DFT results

At the r²SCAN level, Tl5Th3 in Cmcm, #63 (+1% isotropic strain within the (001) plane) shows a cell parameter a of 10.46 Å, a unit cell dimension b of 8.487 Å, a lattice parameter c of 10.38 Å, a density of 12.38 g/cm³, a mean distance to the closest neighbouring atom of 3.173 Å and a shortest Th–X distance (X in the first shell) of 3.143 Å.

According to PBE, CsAuCuCl3 in Ama2 (+1.6% uniaxial strain along [100]) has a cell parameter a of 6.028 Å, a unit cell dimension b of 13.98 Å, a lattice parameter c of 9.192 Å, a density of 4.286 g/cm³, a mean distance to the closest neighbouring atom of 2.551 Å and a shortest Cu–X distance (X in the first shell) of 2.262 Å.

At the PBE level, NbTa3HfC5 in Imm2, #44 (+0.75% isotropic strain within the (001) plane) shows a cell parameter a of 3.211 Å, a unit cell dimension b of 4.544 Å, a lattice parameter c of 15.88 Å, a density of 12.53 g/cm³, a mean distance to the closest neighbouring atom of 2.247 Å and a shortest Nb–X distance (X in the first shell) of 2.253 Å.

According to r²SCAN, Fe2BiLaO6 in R3, #146 (+1.6% isotropic strain within the (0001) plane) has a cell parameter a of 5.695 Å, a lattice parameter c of 13.52 Å, a density of 7.288 g/cm³, a mean distance to the closest neighbouring atom of 2.066 Å, a shortest Bi–X distance (X in the first shell) of 2.323 Å and a d_max from Bi to its first coordination shell of 2.459 Å.

According to LDA, Pt2CsSe3 in R-3m, #166 has a cell parameter a of 7.396 Å, a lattice parameter c of 20.49 Å, a density of 7.802 g/cm³, a mean distance to the closest neighbouring atom of 2.614 Å, a shortest Se–X distance (X in the first shell) of 2.434 Å and a d_max from Se to its first coordination shell of 2.507 Å.

According to r2SCAN+D3(BJ), PbBaF4 in P4/nmm, #129 has a cell parameter a of 4.536 Å, a lattice parameter c of 9.968 Å, a density of 6.810 g/cm³ and a mean distance to the closest neighbouring atom of 2.379 Å.

According to r²SCAN, Ti3VSi2Ge2 in Pm, #6 (+2.4% isotropic strain within the (010) plane) has a cell parameter a of 5.104 Å, a unit cell dimension b of 3.591 Å, a lattice parameter c of 6.704 Å, a density of 5.351 g/cm³, a mean distance to the closest neighbouring atom of 2.506 Å and a shortest Ge–X distance (X in the first shell) of 2.546 Å.

At the PBEsol level, ScGa2InN4 in P3m1, #156 (-1% strain applied along the [0001] axis) shows a cell parameter a of 3.352 Å, a lattice parameter c of 10.71 Å, a density of 5.660 g/cm³, a mean distance to the closest neighbouring atom of 1.995 Å, a shortest Ga–X distance (X in the first shell) of 1.931 Å and a d_max from Ga to its first coordination shell of 2.017 Å.